Simulation summary

Compound	System	Method	Remark	Free-surface segregation energy from a substitutional site in bulk MoSi2 (negative if bound) (antisite atom on the Ta fracture surface) [eV]
Si substituting for Mo at the coincidence interface of tetragonal MoSi2(110) with bcc Ta(110)	one antisite atom per 1.06 nm², matched at 3:7 surface cells, rotated by 24.7°, Ta strained by 1.4% and -3.1%	r²SCAN	not checked against measurements; an idealized interface, with no sites tried inside the Ta; the conductor would break within itself first	-4.89